Simulation summary

CdBeTe2 [P-4m2]; HSE06; calculated smallest direct gap 2.50 eV; bandgap calculated with spin–orbit coupling (SOC) 2.05 eV; calculated spin-orbit-corrected direct band-gap energy 2.20 eV
Ti2VO5(OH) [P21/c]; r2SCAN+U; calculated smallest direct gap 1.14 eV
NpBrCl2 [Cc]; HSE06; calculated smallest direct gap 3.29 eV
LiYCoF6 [P42nm]; HSE06; calculated smallest direct gap 5.25 eV